{"formula": "non-crystalline In–Ga–Zn oxide with [In]:[Ga]:[Zn] = 1:4:1", "case": "Ga atom (bonded to 4 O; 3.73 Å from the defect) at an O vacancy (charge +2; the missing O was bonded to 2 Ga and 1 Zn; nearest metals Ga at 2.0 Å, Ga at 2.3 Å, Ga at 2.6 Å, Zn at 2.7 Å and In at 3.4 Å)", "xc": "LAK on r2SCAN geometries", "remark": "such values missed their lab check; a learned potential made the glass; includes a lasting rearrangement of the glass", "⁷¹Ga C_Q [MHz]": 11.3}
{"formula": "isolated slab with 5 metal-atom layers built from bulk non-polar Pbcn Hf0.5Zr0.5O2 in the (111) orientation", "case": "indexed on a 4.9 × 5.7 × 5.2 Å cell, Hf and Zr in alternate planes, with 2 × (O replaced by 2 F) on each face per 48 Å² cell", "xc": "one-shot HSE06 on r2SCAN+rVV10 orbitals and geometries", "remark": "this method missed its lab check; the k-mesh can miss a band edge", "E_vac − E_VBM(bulk) on the side with the higher vacuum level [eV]": 9.91, "ionization energy from the bulk VBM at the surface with the lower vacuum level [eV]": 9.84}
{"formula": "Ru(0001) slab with an ordered (2×2) overlayer of O adatoms in threefold hcp positions (¼ monolayer)", "case": "surface Ru atom (bonded to O and 9 Ru, and to C of the adsorbate; 1.0 Å below the adsorbate-free surface's top heavy atom; one of 2 alike) beside reacted ZnEt2 (split into C2H5Zn (on Ru) and C2H5 (on Ru)), coverage 0.57 per nm²", "xc": "RPBE ΔSCF on r2SCAN+rVV10 geometries", "remark": "its lab check passed, but had no case like this; other products may be lower", "binding energy of the Ru 3d5/2 photoemission line (zero at the Fermi level, calibrated using one measured line) [eV]": 280.15, "Ru 3d5/2 binding energy shift relative to the substrate peak [eV]": 0.15}
{"formula": "cassiterite (tin(IV) oxide)", "case": "vanadium on the Sn site, charge 0, spin 1/2, about D2h symmetry, nucleus: V with 6 O at 1.95 to 1.97 Å, part of the defect and with the most spin", "xc": "r2SCAN on HSE06 geometries", "remark": "not checked against measurements", "CQ(⁵¹V) [MHz]": -7.93}
{"formula": "TaN (tantalum(III) nitride)", "sg": "P-6m2, hexagonal", "case": "WC-type structure, in shear on (11-20) along [0001], other stresses relaxed", "xc": "r2SCAN meta-GGA", "remark": "not checked against measurements; in r2SCAN an instability sets in before the peak", "engineering shear strain at peak shear stress [%]": 24.5}
{"formula": "single Cl-for-O substitution in amorphous-phase InGaZnO4", "case": "mean over sites", "xc": "HSE06 (relaxed in HSE06)", "remark": "a learned potential made the glass; not checked against measurements; a lower hop is often missed; one hop doesn't show how mobile it is", "lowest single-hop migration barrier of Cl, charge +1 [eV]": 1.85}
{"formula": "non-crystalline In–Ga–Zn oxide with [In]:[Ga]:[Zn] = 4:1:1", "case": "In atom (bonded to 6 O; 2.90 Å from the defect) at an O vacancy with one H 3.5 Å away (charge -1; as H on metal; the missing O was bonded to 2 In and 1 Ga; the metals nearest to the vacant site are In at 1.7 Å, In at 1.8 Å, In at 2.1 Å, In at 3.0 Å and In at 3.6 Å)", "xc": "r2SCAN meta-GGA", "remark": "not checked against measurements; a learned potential made the glass; it may ionize in a larger cell; metals trap two of the electrons, and in HSE06 such forms are almost never as stable as charge +1; without the cell's charged background, about 0.2 eV higher per unit of positive charge; with the core hole its sign may differ", "ΔEB(In 1s, initial state) with respect to the pristine-film In average [eV]": 0.52, "initial-state In 1s core-level binding energy shift relative to the same atom in the defect-free structure [eV]": 0.17}
{"formula": "AlN(0001) under H coverage", "case": "reaction N2H4(g) + H* → N2H3* + H2(g) (exchange with a surface group; the molecule's H atom bonds to the surface group's H atom, and the rest of the molecule stays on the surface) at a surface Al atom, H on three top atoms in four, 1.00 nm² cell", "xc": "rev-vdW-DF2//r2SCAN+rVV10", "remark": "not checked against measurements; other bonds change too", "E(separated products) − E(separated reactants) [eV]": -3.11, "ΔE (separated reactants → adsorbed products, before desorption) [eV]": -3.40, "ΔE for desorption of the volatile product [eV]": 0.29}
{"formula": "a free-standing (110) film of 8 cation layers cut from tetragonal (P42/nmc) HfO2", "case": "indexed on a 3.6 × 3.6 × 5.2 Å cell, with 2 H2O taken up on each face per 26 Å² cell", "xc": "one-shot HSE06 on r2SCAN+rVV10 orbitals and geometries", "remark": "the same calculation in r2SCAN+rVV10 missed its lab check; the bare film is only metastable; it may have no barrier to the lower form; only metastable", "reaction energy per H2O taken up by the bare film (negative if exothermic) [eV]": -1.489}
{"formula": "gaseous Co(allyl)(CO)2", "case": "name: (allyl)dicarbonylcobalt", "xc": "binary-encounter-Bethe (BEB) theory on G0W0 levels//ωB97X-D3(BJ)", "remark": "not checked against measurements", "rate coefficient for ionization by electron impact (Maxwell–Boltzmann distribution, k_BT_e = 2 eV) [m³/s]": 7.8e-16, "rate coefficient for ionization by electron impact (Maxwell–Boltzmann distribution, k_BT_e = 3 eV) [m³/s]": 4.6e-15, "rate coefficient for ionization by electron impact (Maxwell–Boltzmann distribution, k_BT_e = 5 eV) [m³/s]": 2.5e-14, "rate coefficient for ionization by electron impact (Maxwell–Boltzmann distribution, k_BT_e = 10 eV) [m³/s]": 1.2e-13}
{"formula": "free-standing (10-10)-cut membrane of corundum-structured Ga2O3 (R-3c) comprising 13 cationic layers", "case": "indexed on a 5.0 × 5.0 × 13.4 Å cell, bare", "xc": "r2SCAN+rVV10", "remark": "not checked against measurements", "effective coordination number (ECoN) of cation layer 1, counted from the surface (average of the two surfaces)": 3.8, "effective coordination number (ECoN) of cation layer 2, counted from the surface (average of the two surfaces)": 5.4, "effective coordination number (ECoN) of cation layer 3, counted from the surface (average of the two surfaces)": 5.6, "effective coordination number (ECoN) of cation layer 4, counted from the surface (average of the two surfaces)": 5.6, "effective coordination number (ECoN) of cation layer 5, counted from the surface (average of the two surfaces)": 5.8, "effective coordination number (ECoN) of cation layer 6, counted from the surface (average of the two surfaces)": 5.7}
{"formula": "theta-aluminum(III) oxide", "case": "F_{O}–Mg_{Al} center, charge -1, spin 1/2, on the O site with 3 Al at a mean 1.83 Å and the Al site with 6 O at a mean 1.93 Å, about C1 symmetry", "xc": "HSE06 hybrid DFT", "remark": "this charge is never the stable one", "total spin population on the Al atoms [electrons]": 0.55, "total spin population on the F atoms [electrons]": 0.08, "total spin population on the Mg atoms [electrons]": 0.02, "total spin population on the O atoms [electrons]": 0.35}